Li<sub>2</sub>TaOsO<sub>6</sub> in R3
functional: DFT-PBE
formation energy from the elements: -1.98 eV atom⁻¹

NbTi<sub>2</sub>Se<sub>6</sub> in C2/m
functional: DFT (LDA)
remark: doubtful: it includes the strain energy of another functional's geometry
formation energy from the elements: -1.06 eV atom⁻¹

Ti<sub>3</sub>NbSi<sub>4</sub> in Pmmm
functional: PET-MAD-S 1.6 (machine-learned potential)
formation energy from the elements: -0.48 eV atom⁻¹

PbBi<sub>2</sub>Sb<sub>2</sub>Te<sub>7</sub> in P3m1
functional: rev-vdW-DF2
formation energy from the elements: -0.21 eV atom⁻¹

HfZrNb2O8 in C222
functional: DFT-PBE
formation energy from the elements: -2.96 eV atom⁻¹

AuSbS<sub>2</sub> in R-3m
functional: PET-OMat-S (machine-learned potential)
formation energy from the elements: 0.01 eV atom⁻¹

Ag<sub>2</sub>CuPb in Pmn2<sub>1</sub>
functional: DFT-r2SCAN
formation energy from the elements: 0.16 eV atom⁻¹

SmPdGa<sub>3</sub> in I-4m2
functional: MACE-MPA-0 (machine-learned potential)
formation energy from the elements: -0.69 eV atom⁻¹

LiAlHf<sub>2</sub>O<sub>6</sub> in Pmm2
functional: LAK
remark: doubtful: it includes the strain energy of another functional's geometry
formation energy from the elements: -3.21 eV atom⁻¹

HfSnS<sub>4</sub> in P-4m2
functional: DFT (LDA)
formation energy from the elements: -1.00 eV atom⁻¹

In<sub>4</sub>PAs<sub>2</sub>Sb in Pmm2
functional: PBE+D3(BJ)
remark: doubtful: it includes the strain energy of another functional's geometry
formation energy from the elements: -0.12 eV atom⁻¹

YAlSe3 in Imma
functional: PW91
remark: doubtful: it includes the strain energy of another functional's geometry
formation energy from the elements: -1.22 eV atom⁻¹